Simulation summary

Crystal, Case, Method, Remark, Intrinsic coercive field from the path's steepest slope (forward) [MV/cm], Intrinsic coercive field from the path's steepest slope (backward) [MV/cm]
"vacancy-compensated Gd-doped Pca2₁ HfO2, Gd on 6.25% of cation sites and vacancies on 1.56% of O sites", "film orientation (111), biaxial strain +1%, one Hf30Gd2O63 SQS, switching path: uniform, via tetragonal", GGA-PBEsol, the same calculation in r2SCAN+rVV10 missed its lab check; real films switch at far lower fields, 12.6, 11.5